Computed values

ordered Hf0.5Zr0.5O2 (Pc), F-Sr pair (F_{O}–Sr_{Hf}), polar orthorhombic phase, Hf and Zr in alternate (001) planes, charge 0, spin 1/2, on the O site with 2 Hf and 1 Zr at a mean 2.11 Å, about C1 symmetry, nucleus: O with 2 Hf at 2.12 to 2.19 Å, 1 O at 2.26 Å and 1 Zr at 2.26 Å, with the most spin / r2SCAN on HSE06 geometries (remark: this charge is never the stable one; the defect's images may have set the spin's place; in a test radical the isotropic part was over 25% off the all-electron value) / isotropic ¹⁷O hyperfine constant A_iso: -81.2 MHz / anisotropic part b of the ¹⁷O hyperfine interaction (A∥ = a_iso + 2b): -77.5 MHz
reaction Ti(CH3CH(CH3)O)3* → Ti(CH3CH(CH3)O)2* + CH3CH(CH3)O* on Si/Ti-terminated C54-TiSi2(131) (axes a < b < c) / rev-vdW-DF2 (remark: this method puts whole depositions too far uphill) / reaction energy with each species adsorbed separately: 0.25 eV